Calculated properties

* TiNb5Ni9 (space group Cm, no. 8): r2SCAN ρ 8.677 g/cm3, ⟨dNN⟩ 2.522 angstrom, a 8.484 angstrom, b lattice parameter 11.02 angstrom, unit-cell edge length c 6.007 angstrom, cell angle beta (conventional cell) 134.8 °